Computed values

When Te-site O in ZnTe (zinc telluride) (#216) (neutral, O relaxed off-center) is calculated with HSE06, the on-site force constant of O along the softest direction is 3.2 eV/Å², the intermediate principal value of the onsite force-constant tensor Φ_ii of the oxygen atom is 13.1 eV/Å² and the maximum principal value of the onsite force-constant tensor Φ_ii of the oxygen atom is 13.1 eV/Å².